DFT results

RPBE//rev-vdW-DF2 predicts that Ru(cyclo[CH2CHCHCHCHCH])(PhEt) adsorbed on Ru(10-15) (PhEt: ethylbenzene) (remark: the same calculation in rev-vdW-DF2 missed its lab check; some starts fell apart, so it may be short-lived) has a formation energy w.r.t. Ru(s) + CH$_4$(g) + H$_2$(g) of 15.01 eV.